Computed values

| Compound | Space group | Case | Functional | Result |
|---|---|---|---|---|
| tetragonal Co2Ni | I41/amd | (001) slab, film thickness 20.7 Å | r2SCAN | DOS within ~0.2 eV of E_F 0.840 states/eV per atom; degree of spin polarisation around E_F -65.41 %; highest spin moment of any atom 2.034 Bohr magnetons |
| TaGeSb | P4/nmm | (100) surface, 7.4 Å film | PBEsol | DOS within ~0.2 eV of E_F 0.787 states/eV per atom |
| rhombohedral FePt4 | R-3m | - | PBEsol | DOS within ~0.2 eV of E_F 1.110 states/eV per atom; degree of spin polarisation around E_F 0.17 %; highest spin moment of any atom 2.944 Bohr magnetons |
| hexagonal BaFe2H6 | P6/mmm | - | PBEsol | DOS within ~0.2 eV of E_F 0.237 states/eV per atom; degree of spin polarisation around E_F -47.28 %; arithmetic mean of the Voigt and Reuss shear moduli 37.72 GPa; VRH-averaged elastic modulus E 95.23 GPa; C11 136.4 GPa; C12 54.76 GPa |